{"formula": "(0001) Fe2Co3 surface", "sg": "R-3m, rhombohedral", "case": "t_film = 8.1 Å", "xc": "GGA-PBEsol", "net moment [μB per atom]": 2.09}